Computed values

[r²SCAN] ZrPSe (Immm): average volume per atom = 19.4 Å3/atom
[optB88-vdW] NbTi₃Ge₂ (I4mm): average volume per atom = 16.5 Å3/atom
[GGA-PBEsol] CdZn₂Se₃ (Cc): average volume per atom = 24.1 Å3/atom
[HSE] Ga₄PAsSb₂ (R3m), under 1.5 GPa: average volume per atom = 24.7 Å3/atom
[HSE] K₃RbGe₂As₄ (Cm): average volume per atom = 32.0 Å3/atom
[LDA] Cu2SiS3 (Imm2), -2.25% biaxial strain in the (010) plane: average volume per atom = 16.2 Å3/atom
[HSE] ScIn3GaN5 (R3m), -0.75% biaxial strain in the (0001) plane: average volume per atom = 14.3 Å3/atom
[HSE] Cd2SSe (I-42d): average volume per atom = 27.2 Å3/atom
[GGA-PBEsol] InGa₂Al₂As₅ (I-4m2), uniaxial [110] strain of -3%: average volume per atom = 23.5 Å3/atom
[LDA] Sr₂TeI₂ (P-3m1): average volume per atom = 39.0 Å3/atom
[PET-OMat-S (machine-learned potential)] Sr₃GeO₅ (P-43m), under 20 GPa: average volume per atom = 14.4 Å3/atom
[PET-OMat-S (machine-learned potential)] Rb₃Sc₂AlSb₃H₃ (R3): average volume per atom = 30.8 Å3/atom
[N12] Ta₅Pt (C2/m), (100) plane strained biaxially by +1.5%: average volume per atom = 17.4 Å3/atom
[r²SCAN] Na₄Br₂IClF₄ (Amm2): average volume per atom = 20.4 Å3/atom
[r²SCAN+rVV10] ScCo₄Zn (F-43m), uniaxial [111] strain of +3%: average volume per atom = 12.9 Å3/atom
[PET-OMAD-S (machine-learned potential)] HfSnS₂Se₂ (Imm2): average volume per atom = 24.2 Å3/atom
[GGA-PBEsol] HfTi₄MoN₆ (P4/mmm): average volume per atom = 9.8 Å3/atom
[r²SCAN] Nb₄W (R-3m): average volume per atom = 17.5 Å3/atom
[HSE] Ag₅AuZn₄ (C2): average volume per atom = 16.3 Å3/atom
[LDA] Y₂Ir₂In (Immm), (100) plane strained biaxially by -1.5%: average volume per atom = 20.2 Å3/atom
[GGA-PBEsol] InGa4AsSb4 (R3m): average volume per atom = 28.5 Å3/atom
[SOGGA] Ni₄AgSb (C2/m): average volume per atom = 12.7 Å3/atom
[B3LYP] Be₃ZnS₃Se (P3m1): average volume per atom = 16.9 Å3/atom
[HSE] ZrAuAl (P6₃/mmc), uniaxial [11-20] strain of +1.5%: average volume per atom = 18.5 Å3/atom